{"formula": "tetragonal CrTiMoO6", "sg": "P4_2nm, no. 102", "xc": "r2SCAN+U and HSE06", "elastic constant C11 [GPa]": 312, "elastic constant C12 [GPa]": 210, "elastic constant C13 [GPa]": 169, "elastic constant C33 [GPa]": 434, "elastic constant C44 [GPa]": 125, "elastic constant C66 [GPa]": 229}
{"formula": "tetragonal Ti2Ni2GaSb", "sg": "I-42d, no. 122", "xc": "r²SCAN", "elastic constant C11 [GPa]": 250, "elastic constant C12 [GPa]": 90.9, "elastic constant C13 [GPa]": 89.4, "elastic constant C33 [GPa]": 246, "elastic constant C44 [GPa]": 83.8, "elastic constant C66 [GPa]": 84.5}